HSE06 hybrid DFT run on regular Si-Si bond with an added O atom near the Si₄O₅N₂/Si(001) interface, distance from interface 2 into the amorphous Si₄O₅N₂: 0.1 Å (remark: one site in one model; the defect moves or rebonds away from this site) finished: net spin magnetic moment in charge state 0 = 0.00 μ_B, minimum bond length at the O atom (O–Si bond), charge state 0 = 1.623 Å, IAO charge of the O atom, charge state 0 = -0.93 e
HSE06 hybrid DFT run on single oxygen vacancy with an added NH unit near the amorphous La₂O₃/amorphous SiO₂ heterointerface, distance from interface 1 into the amorphous La₂O₃: 1.8 Å (remark: one site in one model; the passivant doesn't stay bonded at the defect) finished: net spin magnetic moment in charge state +4 = 2 μ_B, max. Hirshfeld spin per atom (N, q = +4) = 1.12 μ_B
HSE06 hybrid DFT run on an Al vacancy near the interface of pseudomorphic Al0.25Ga0.75N on GaN(0001), 1.6 Å into the Al0.25Ga0.75N from interface 1, the Ga face, (0001), of GaN against Al0.25Ga0.75N, at a site bonded to 4 N (remark: one site in one model) finished: net spin magnetic moment in charge state -2 = 1 μ_B, d(N–N), shortest across the vacancy in the -2 charge state = 3.48 Å, max. Hirshfeld spin per atom (N, q = -2) = 0.75 μ_B
HSE06 hybrid DFT run on an N vacancy with added F near the interface of Si3N4 on the polar faces of GaN, 3.4 Å into the amorphous Si3N4 from interface 1, the Ga face, (0001), of GaN against Si3N4 (remark: one site in one model) finished: net spin magnetic moment in charge state 0 = 0.00 μ_B, minimum bond length at the F atom (F–Si bond), charge state 0 = 1.640 Å, IAO charge of the F atom, charge state 0 = -0.52 e
HSE06 hybrid DFT run on interstitial H near the interface of SiO2 on relaxed Si0.25Ge0.75(001), 8.6 Å into the Si0.25Ge0.75 from interface 1, bonded to 1 Ge + 1 Si at charge +1, bonded to 1 Si at charge -1 (remark: one site in one model) finished: net spin magnetic moment in charge state 0 = 1 μ_B, minimum bond length at the H atom (H–Si bond), charge state 0 = 1.608 Å, IAO charge of the H atom, charge state 0 = -0.09 e, max. Hirshfeld spin per atom (Ge, q = 0) = 0.25 μ_B
HSE06 hybrid DFT run on interstitial O close to the interface of Al₂O₃ on the As-terminated (001) surface of In₀.₅Ga₀.₅As, 2.9 Å into the amorphous Al2O3 from interface 1, the upper As-terminated (001) face of In0.5Ga0.5As against Al2O3, bonded to 3 Al at charge -2 (remark: one site in one model; the defect moves or rebonds away from this site) finished: net spin magnetic moment in charge state -2 = 0.00 μ_B, minimum bond length at the O atom (O–Al bond), charge state -2 = 1.785 Å, IAO charge of the O atom, charge state -2 = -0.89 e
HSE06 hybrid DFT run on C on O's site with added H near the interface of amorphous HfO2 on amorphous InGaZn4O7, 6.2 Å into the amorphous InGaZn4O7 from interface 1 (remark: one site in one model) finished: net spin magnetic moment in charge state +7 = 0.00 μ_B
HSE06 hybrid DFT run on V_As near the HfO₂/GaAs(001) interface (Ga-terminated GaAs), at 7.6 Å into GaAs off interface 1, the cation-terminated GaAs (001) upper face bordering HfO₂, with bonds to 4 Ga (remark: one site in one model) finished: net spin magnetic moment in charge state +2 = 1 μ_B, d(Ga–Ga), shortest across the vacancy in the +2 charge state = 4.29 Å, max. Hirshfeld spin per atom (Ga, q = +2) = 0.20 μ_B
HSE06 hybrid DFT run on interstitial carbon near the 4H-SiC(112̄0)/SiO₂ interface, bonded to 1 C + 3 Si at q = +2 and 1 C + 3 Si at q = -2, 4H-SiC, 0.7 Å from interface 2 (remark: one site in one model; its depth differs with its charge) finished: net spin magnetic moment in charge state +1 = 1 μ_B, length of the shortest bond formed by the C atom, with C, in the +1 charge state = 1.442 Å, IAO charge of the C atom, charge state +1 = -0.72 e, max. Hirshfeld spin per atom (C, q = +1) = 0.49 μ_B
RPBE-D3(0) on r²SCAN+rVV10 geometries run on one Br atom on freestanding h-BN monolayer with a V_B defect having its 3 rim sites occupied by substitutional O, transition-state structure for through-plane transport (remark: bonds of the sheet break open) finished: M_tot (spin) = 1 μ_B
HSE06 hybrid DFT run on nitrogen vacancy with an added hydrogen atom near the interface of Si₃N₄ deposited on the polar faces of Al₀.₂₅Ga₀.₇₅N, interface 2, Al₀.₂₅Ga₀.₇₅N (0001̄) (N face)/amorphous Si₃N₄, d = 1.4 Å into the Si₃N₄ (remark: one site in one model) finished: net spin magnetic moment in charge state +1 = 1 μ_B, minimum bond length at the H atom (H–Si bond), charge state +1 = 1.511 Å, IAO charge of the H atom, charge state +1 = -0.13 e, max. Hirshfeld spin per atom (Si, q = +1) = 0.35 μ_B
HSE06 hybrid DFT run on near-interfacial O_i defect in an a-Al₂O₃/a-InGaZnO₄ stack, a-InGaZnO₄, distance to interface 2: 3.0 Å, bonded neighbors at q = 0: 1 In, 1 O, 1 Zn, at q = -2: 1 Al, 2 In, 1 Zn (remark: one site in one model; its depth differs with its charge) finished: net spin magnetic moment in charge state -1 = 1 μ_B, minimum bond length at the O atom (O–Al bond), charge state -1 = 1.861 Å, IAO charge of the O atom, charge state -1 = -0.59 e, max. Hirshfeld spin per atom (O, q = -1) = 0.66 μ_B
HSE06 hybrid DFT run on V_Si–H complex near the interface of HfO₂ on Si(001), 3.1 Å deep in Si, interface 1, top HfO₂/Si(001) interface (remark: one site in one model; the passivant doesn't stay bonded at the defect; the defect moves or rebonds away from this site; its depth differs with its charge) finished: net spin magnetic moment in charge state +1 = 0.00 μ_B, minimum bond length at the H atom (H–O bond), charge state +1 = 0.975 Å, IAO charge of the H atom, charge state +1 = 0.37 e
HSE06 hybrid DFT run on N on Si's site with added H near the interface of pseudomorphic Si0.75Ge0.25 on Si(001), distance from interface 1 into the Si₀.₇₅Ge₀.₂₅: 7.9 Å (remark: one site in one model) finished: net spin magnetic moment in charge state -1 = 1 μ_B, max. Hirshfeld spin per atom (Ge, q = -1) = 0.32 μ_B
HSE06 hybrid DFT run on O vacancy near the interface of monoclinic ZrO₂ with its (001) face on amorphous SiO₂, 2-coordinated site (all Si) in amorphous SiO₂, 3.5 Å away from interface 2 (remark: one site in one model) finished: net spin magnetic moment in charge state +2 = 0.00 μ_B, d(Si–Si), shortest across the vacancy in the +2 charge state = 4.49 Å
HSE06 hybrid DFT run on an O dangling bond (backed by one Si) with added OH near the interface of SiO2 on Si0.75Ge0.25(001) strained to Si, 5.4 Å into the amorphous SiO2 from interface 1 (remark: one site in one model) finished: net spin magnetic moment in charge state 0 = 0.00 μ_B